Computed values

formula & system & functional & remark & result \\
\hline
one Ag atom on substrate-free graphene with a hexagonal six-atom vacancy whose 6 undercoordinated edge atoms are exchanged for N & - & r2SCAN+rVV10 & not checked against measurements; the atom falls into the opening, which then holds it; leaving the opening costs more & penetration barrier through the sheet from the landing site 0.00 eV \\
monoclinic HfO₂ & W_Hf, net spin 2 μB at charge -2 and 1 μB at charge -3, in a metastable form at charge -2 & r2SCAN meta-GGA & one charge is never the lowest (negative U); the same atoms are lower as another defect; from an extrapolated curve; such values missed their lab check & structural relaxation energy of the q = -3 state from the atomic positions of the q = -2 state 2.78 eV \\